Simulation summary

Crystal	Symmetry	Case	Method	Result
AgBGe	#194	in the AgBSi lattice	PBEsol	mean distance to the nearest neighbour 2.261 Å; mean distance from the Ge site to its 3 nearest neighbours 1.978 Å
Bi4O4Cl3Br	#38	+3% biaxial strain parallel to (001), zero out-of-plane strain	PBE+D3(BJ)	mean distance to the nearest neighbour 2.623 Å; shortest distance from Cl to its first shell of neighbours 3.108 Å; longest distance from Cl to its first shell of neighbours 4.034 Å
SnCdSTe	#38	in the PbSnSTe lattice	rev-vdW-DF2	mean distance to the nearest neighbour 2.771 Å; mean distance from the Cd site to its first shell of neighbours 2.515 Å
Zn2MgO3	#36	-3% strain along [010], no Poisson relaxation	PBEsol	mean distance to the nearest neighbour 1.950 Å; shortest distance from Zn to its first shell of neighbours 1.952 Å; longest distance from Zn to its first shell of neighbours 1.968 Å
rock-salt CdS	Fm-3m	+4.5% biaxial strain in the (001) plane, other dimensions held	PBEsol	mean distance to the nearest neighbour 2.703 Å; shortest distance from Cd to its first shell of neighbours 2.703 Å; longest distance from Cd to its first shell of neighbours 2.824 Å
NaMgAs	P4/nmm	+1.5% uniaxial strain along [001], other dimensions held	PBE	mean distance to the nearest neighbour 2.823 Å; shortest distance from Na to its first shell of neighbours 3.042 Å; longest distance from Na to its first shell of neighbours 3.683 Å
GeBiSbSe4	-	two-dimensional (2D) nanosheet	PBEsol	mean distance to the nearest neighbour 2.777 Å; height between the outermost atoms 10.39 Å; lattice constant a 3.984 Å; mean distance from the Se site to its first shell of neighbours 2.888 Å
Cd3Ni3Te4	#6	-2.4% biaxial strain parallel to (010), zero out-of-plane strain	PBEsol	mean distance to the nearest neighbour 2.556 Å; shortest distance from Cd to its first shell of neighbours 2.530 Å; longest distance from Cd to its first shell of neighbours 3.452 Å